compound & symmetry & method & E$_f$ [eV per atom] \\
\hline
WCoNi$_2$Si$_8$ & P4mm & PBE & -0.3 \\